Calculated properties

According to r2SCAN+rVV10, C₈H₈BrNO₄S in P-1 has an average Bader charge of C of 0.22 e, an average Bader charge of H of 0.23 e, an average Bader charge of O of -1.32 e, an average Bader charge of N of -1.48 e, an average Bader charge of S of 3.23 e and an average Bader charge of Br of -0.07 e. At the r2SCAN+rVV10 level, C₁₈H₆Br₂N₂O₂ in P2₁/c shows an average Bader charge of C of 0.23 e, an average Bader charge of H of 0.12 e, an average Bader charge of O of -1.16 e, an average Bader charge of N of -1.25 e and an average Bader charge of Br of -0.06 e. At the r2SCAN level, TaCoRuIr in Pmmm shows an average Bader charge of Ta of 1.53 e, an average Bader charge of Co of 0.01 e, an average Bader charge of Ru of -0.44 e and an average Bader charge of Ir of -1.10 e. According to r2SCAN+rVV10, BGGSe in P1 has an average Bader charge of Ba of 1.55 e, an average Bader charge of Ga of 1.06 e, an average Bader charge of Ge of 1.01 e and an average Bader charge of Se of -0.78 e. At the r2SCAN level, Gd3YO6 in R-3 shows an average Bader charge of Gd of 2.12 e, an average Bader charge of Y of 2.20 e and an average Bader charge of O of -1.43 e. At the r2SCAN level, YSc₃ in P-6m2 shows an average Bader charge of Y of -0.24 e. According to r2SCAN+rVV10, gallium(III) sulfide in C2/m has an average Bader charge of Ga of 1.33 e and an average Bader charge of S of -0.89 e. At the r2SCAN+rVV10 level, C₁₆H₁₄O₂ in P2₁2₁2 shows an average Bader charge of C of 0.09 e, an average Bader charge of H of 0.07 e and an average Bader charge of O of -1.20 e. According to r2SCAN, CaYIn in P3m1 has an average Bader charge of Ca of 1.24 e, an average Bader charge of Y of 1.28 e and an average Bader charge of In of -2.52 e. According to r2SCAN+rVV10, Gd₄CoAt₅ in P-1 has an average Bader charge of Gd of 1.38 e, an average Bader charge of Co of -2.15 e and an average Bader charge of At of -0.68 e. According to r2SCAN, La₂AgAuZn₄ in Amm2 has an average Bader charge of La of 1.44 e, an average Bader charge of Ag of -0.79 e, an average Bader charge of Au of -1.23 e and an average Bader charge of Zn of -0.22 e. According to r2SCAN, Hf5ZnSn3 in P63/mcm has an average Bader charge of Hf of 1.13 e, an average Bader charge of Zn of -1.13 e and an average Bader charge of Sn of -1.51 e. At the r2SCAN+rVV10 level, Ba₂Ag₃SnSb₄ in P-4m2 shows an average Bader charge of Ba of 1.34 e, an average Bader charge of Ag of -0.23 e, an average Bader charge of Sn of 0.07 e and an average Bader charge of Sb of -0.51 e. According to r2SCAN, Ba3Au3In8 in Immm has an average Bader charge of Ba of 1.24 e, an average Bader charge of Au of -1.00 e and an average Bader charge of In of -0.09 e. According to r2SCAN, Ba₂MgAg₃Ga₄ in P-4m2 has an average Bader charge of Ba of 1.25 e, an average Bader charge of Mg of 1.37 e, an average Bader charge of Ag of -0.68 e and an average Bader charge of Ga of -0.46 e. According to r2SCAN, HfV₃B₄ in Pmm2 has an average Bader charge of Hf of 1.42 e, an average Bader charge of V of 1.02 e and an average Bader charge of B of -1.12 e. According to r2SCAN, Ti₂InS in R3m has an average Bader charge of Ti of 1.24 e, an average Bader charge of In of -0.77 e and an average Bader charge of S of -1.70 e. According to r2SCAN, Pd₆CuGa₂ in P4₂/mnm has an average Bader charge of Pd of -0.27 e, an average Bader charge of Cu of 0.26 e and an average Bader charge of Ga of 0.68 e. According to r2SCAN, CaY₃Ir₈ in R3m has an average Bader charge of Ca of 1.35 e, an average Bader charge of Y of 1.75 e and an average Bader charge of Ir of -0.83 e. According to r2SCAN, Sr₄Zn₆F₁₉ in I23 has an average Bader charge of Sr of 1.74 e, an average Bader charge of Zn of 1.42 e and an average Bader charge of F of -0.82 e. According to r2SCAN+rVV10, K3InSb2 in Ibam has an average Bader charge of K of 0.75 e, an average Bader charge of In of 0.38 e and an average Bader charge of Sb of -1.32 e. According to r2SCAN, Zr5Co2Au2 in Cmce has an average Bader charge of Zr of 1.42 e, an average Bader charge of Co of -1.87 e and an average Bader charge of Au of -1.68 e. At the r2SCAN level, Zr₂V₃Mn in R-3m shows an average Bader charge of Zr of 1.07 e, an average Bader charge of V of -0.30 e and an average Bader charge of Mn of -1.26 e. According to r2SCAN, Ag₅Al₄ in I4/mmm has an average Bader charge of Ag of -0.64 e and an average Bader charge of Al of 0.80 e. At the r2SCAN level, Cr₂FeIr₉ in P4/mmm shows an average Bader charge of Cr of 1.15 e, an average Bader charge of Fe of 0.90 e and an average Bader charge of Ir of -0.36 e. According to r2SCAN, MgCu₃Ga₃ in R-3 has an average Bader charge of Mg of 1.58 e, an average Bader charge of Cu of -0.51 e and an average Bader charge of Ga of -0.02 e. According to r2SCAN, Sr₅Ge₂As in I4/mcm has an average Bader charge of Sr of 1.26 e, an average Bader charge of Ge of -1.90 e and an average Bader charge of As of -2.16 e. At the r2SCAN level, Sr₂InAlS₅ in Cmc2₁ shows an average Bader charge of Sr of 1.56 e, an average Bader charge of In of 1.42 e, an average Bader charge of Al of 2.34 e and an average Bader charge of S of -1.38 e. At the r2SCAN level, Ra2AmReO6 in Fm-3m shows an average Bader charge of Ra of 1.61 e, an average Bader charge of Am of 2.01 e, an average Bader charge of Re of 2.53 e and an average Bader charge of O of -1.29 e. According to r2SCAN, Ca₃Mg₂Au₃ in P6₃/mcm has an average Bader charge of Ca of 1.33 e, an average Bader charge of Mg of 1.43 e and an average Bader charge of Au of -2.27 e. At the r2SCAN+rVV10 level, Sr₃AsBrCl₂ in P4/mmm shows an average Bader charge of Sr of 1.52 e, an average Bader charge of As of -2.02 e, an average Bader charge of Br of -0.83 e and an average Bader charge of Cl of -0.86 e. According to r2SCAN, Ta₇W in R-3m has an average Bader charge of Ta of 0.11 e and an average Bader charge of W of -0.80 e.